Simulation summary

[r2SCAN+rVV10] Li3Pb2Lu3Te8 (R-3m): density = 6.75 g/cm3, formation energy with respect to competing phases = 61 meV/atom, cohesive energy = 3.96 eV per atom, N(E_F) = 0.09 per eV per atom
[r2SCAN] orthorhombic CaTiO₃: density = 4.06 g/cm3, formation energy with respect to competing phases = -32 meV/atom, cohesive energy = 6.50 eV per atom; vs experimental value: density 4 g/cm³